DFT results

When an orthorhombic La3Ge5(010) slab in Fdd2, orthorhombic is calculated with r²SCAN, the surface energy σ is 0.87 J m⁻².
We ran r²SCAN on a trigonal LiCu2S2(10-10) slab in P-3m1, trigonal and found that its surface energy σ is 0.41 J m⁻².
When the (101) surface of Zr8O3N2 in C2/m is calculated with r²SCAN, the surface energy σ is 1.68 J m⁻².
When an orthorhombic Y2Te3(100) slab in Fddd, orthorhombic is calculated with r²SCAN+rVV10, the surface energy σ is 0.51 J m⁻².